First-principles data

Compound & Symmetry & Case & Functional & Calculated E_gap [eV] & lab value \\
\hline
GaY5N6 & No. 38 & - & HSE06@PBE & 1.6 & - \\
ScAlO3 & R3c & - & HSE06 hybrid DFT & 6.6 & - \\
PbF2 & Fm-3m & -3% biaxial strain in the (111) plane & DFT-LDA & 4.1 & unstrained PbF2 (CaF2 type, Fm-3m): band gap = 5.0 eV (approximate) \\
Ta2PtNiSi4 & No. 6 & - & DFT (PBE) & 0.0 & - \\
In2GaAlO6 & No. 8 & +1.6% uniaxial strain along [010], other dimensions held & DFT (PBE) & 1.5 & - \\
ordered Al0.5In0.5N & No. 6 & Pm order with 44% unlike pairs & PBE0@PBE & 3.5 & Al0.5In0.5N (alloy, wurtzite, P63mc): optical gap = 2.56 eV (film, sputtered on sapphire, degenerate n-type 10^20-10^21 cm-3, Burstein-Moss shifted) \\
Zn2Ga3AlO8 & No. 166 & +1.5% biaxial strain in the (0001) plane & RPBE & 2.8 & - \\
WMo2 & No. 164 & on the lattice of NbMo2 & DFT (PBE) & 0.0 & - \\
SeBr & No. 41 & - & HSE06@PBE & 1.6 & - \\
LiAg2Al2 & No. 129 & - & DFT (PBEsol) & 0.0 & - \\
BiVO2Se2 & Cmmm & - & DFT (PBE) & 0.0 & - \\
K2AuMnCl6 & P-3m1 & - & DFT (PBE) & 0.0 & - \\